DFT results

| crystal | symmetry | theory | net magnetic moment [μB per atom] |
|---|---|---|---|
| Bi3NaO4Br2 | Amm2, #38 | r2SCANh | 0.00 |
| TiFeBa2O6 | I4/mmm, #139 | r2SCAN+U | 0.40 |
| AgCsTe | Cmcm, #63 | r2SCAN | 0.00 |
| MnCo3Se8 | R-3, #148 | r2SCAN | 0.67 |